Simulation summary

cadmium aluminum telluride (Cd2Al2Te5) (P1) by r2SCAN meta-GGA => net magnetization 0.0 μB per atom
elpasolite Rb2NaCoF6 by r2SCAN+U => formation enthalpy -2.8 eV per atom
sodium lithium chromium fluoride (Na4Li6Cr5F24) (I41/a) by r2SCAN+U => formation enthalpy -3.1 eV per atom
CdZn(OH)4 (Pc) by HSE06 hybrid DFT => calculated energy band gap 3.7 eV
L12 Fe3Al (Pm-3m) by DFT (PBE) => V/N 12 Å3/atom
thallium chromium chloride (TlCrCl3) (Pnma) by r2SCAN+U+rVV10 => formation enthalpy -1.3 eV per atom
ZnCl2 (R-3m) by r2SCAN+rVV10 => mass per unit volume 3.60 g/cm³, cohesive energy (E_coh) 2.84 eV per atom; vs experiment: ZnCl2 (phase not stated): density = 2.91 g/cm³ (specific gravity), cohesive energy = 789.14 kJ/mol (atomisation enthalpy at 298 K)
barium gallium antimonide (BaGaSb) (Cmcm) by DFT (PBE) => formation enthalpy -0.6 eV per atom
anti-Ruddlesden–Popper Ca4Bi2O by r2SCAN+rVV10 => mass per unit volume 5.40 g/cm³, E_hull (compound itself excluded from the hull) -65 meV per atom, cohesive energy (E_coh) 4.16 eV per atom
lithium iron oxide (Li4FeO5) (P-1) by r2SCAN meta-GGA => calculated energy band gap 0.8 eV
ClO (P-1) by r2SCAN+D4 => mass per unit volume 2.17 g/cm³
yttrium manganese oxide (YMn2O4) (I41/a) by r2SCAN meta-GGA => maximum atomic magnetic moment μ_max 2.85 μ_B, μ_0M_s 0.00 T, energetic preference for ferromagnetism over the lowest-lying alternative ordering -14 meV per magnetic atom